Computed values

Within scalar-relativistic r2SCAN, an isolated pair of neutral Ta and Pb atoms (lowest electronic state found, the interaction energy over the bare nuclei's repulsion) (remark: not checked against measurements; lacks spin-orbit coupling, which matters here) is found to have a screening function at an interatomic distance of 2 Å of 7.35e-05, a screening function at an interatomic distance of 2.2 Å of -6.41e-06 and a screening function at an interatomic distance of 2.4 Å of -4.73e-05.